Simulation summary

AgAl4 in I4/mmm
functional: EAM (force field)
average volume per atom: 16.6 Å³/atom